Calculated properties

Task: estimate the DFT (PBEsol) result for C40 Si2Ta (+1% axial strain in the [11-20] direction).
Answer: near-Fermi-level density of states (DOS, window half-width ≈ 0.2 eV) 0.364 states/eV per atom, strain-induced change in total energy 1.537 meV per atom and axial stress under uniaxial loading (tensile positive) 3.509 GPa

Q: What does BEEF-vdW give for hexagonal Co5Pt (P-62m, #189)?
A: The near-Fermi-level density of states (DOS, window half-width ≈ 0.2 eV) is 0.806 states/eV per atom, the spin polarization near E_F is -67.94 %, the largest atomic spin magnetic moment is 1.703 Bohr magnetons and the orbital contribution to the magnetic moment of the most magnetic element is 0.070 Bohr magnetons.

Q: What does r²SCAN+rVV10 give for rhombohedral Ge4PtV2 (R-3m, #166)?
A: The near-Fermi-level density of states (DOS, window half-width ≈ 0.2 eV) is 0.542 states/eV per atom, the spin polarization near E_F is 25.06 % and the largest atomic spin magnetic moment is 1.497 Bohr magnetons.

Q: What does AM05 give for cubic Cu4IrTa (F-43m, #216)?
A: The near-Fermi-level density of states (DOS, window half-width ≈ 0.2 eV) is 0.254 states/eV per atom.

Q: What does r²SCAN+rVV10 give for cubic Ir7Sn (Fm-3m, #225) (remark: doubtful)?
A: The near-Fermi-level density of states (DOS, window half-width ≈ 0.2 eV) is 0.691 states/eV per atom.

Task: estimate the r²SCAN+rVV10 result for NbPt2SSe5 (P3m1).
Answer: near-Fermi-level density of states (DOS, window half-width ≈ 0.2 eV) 0.280 states/eV per atom

Task: estimate the OFR2 result for delafossite PdCoO2 (R-3m) (+2% uniaxial strain along [0001], other dimensions held).
Answer: near-Fermi-level density of states (DOS, window half-width ≈ 0.2 eV) 0.174 states/eV per atom and mean Fermi velocity ⟨v_F⟩ 4.943 10⁵ m/s

Q: What does DFT (PBEsol) give for tetragonal Co4Fe3Ni (P-4m2, #115) (P = 3 GPa)?
A: The near-Fermi-level density of states (DOS, window half-width ≈ 0.2 eV) is 1.068 states/eV per atom, the spin polarization near E_F is -51.60 %, the largest atomic spin magnetic moment is 2.479 Bohr magnetons and the orbital contribution to the magnetic moment of the most magnetic element is 0.052 Bohr magnetons.

Q: What does TM give for monoclinic In2S3Sb2Te3 (P2/m, #10) ([100], [010] shear strain component = +2.4%)?
A: The near-Fermi-level density of states (DOS, window half-width ≈ 0.2 eV) is 0.223 states/eV per atom.

Q: What does MS-B86bl give for rhombohedral CuGaSr2 (R3m, #160)?
A: The near-Fermi-level density of states (DOS, window half-width ≈ 0.2 eV) is 0.801 states/eV per atom and the mean Fermi velocity ⟨v_F⟩ is 3.333 10⁵ m/s.

Task: estimate the HSE06 hybrid DFT result for TiNi2In (P4/mmm).
Answer: near-Fermi-level density of states (DOS, window half-width ≈ 0.2 eV) 0.289 states/eV per atom and mean Fermi velocity ⟨v_F⟩ 5.515 10⁵ m/s

Q: What does HISS give for tetragonal CoNi4 (I4/m, #87)?
A: The near-Fermi-level density of states (DOS, window half-width ≈ 0.2 eV) is 0.252 states/eV per atom, the spin polarization near E_F is -22.92 % and the largest atomic spin magnetic moment is 2.224 Bohr magnetons.

Task: estimate the HSE06 hybrid DFT result for Ti2Nb5 (C2/m) (on the lattice of Ti2Mo5).
Answer: near-Fermi-level density of states (DOS, window half-width ≈ 0.2 eV) 1.124 states/eV per atom

Q: What does DFT (PBEsol) give for Au3Sn (Pmmn)?
A: The near-Fermi-level density of states (DOS, window half-width ≈ 0.2 eV) is 0.257 states/eV per atom.

Q: What does DFT (PBEsol) give for tetragonal MoNb3W4 (P4/mmm, #123) (-1% axial strain in the [110] direction)?
A: The near-Fermi-level density of states (DOS, window half-width ≈ 0.2 eV) is 0.484 states/eV per atom, the strain-induced change in total energy is 1.404 meV per atom and the axial stress under uniaxial loading (tensile positive) is -2.669 GPa.

Task: estimate the HSE06 hybrid DFT result for tetragonal GaSiSnY (P4/mmm, #123) (keeping the YGaSiGe lattice) (remark: doubtful: the k-mesh, or the interpolation on it, may be too coarse).
Answer: near-Fermi-level density of states (DOS, window half-width ≈ 0.2 eV) 0.408 states/eV per atom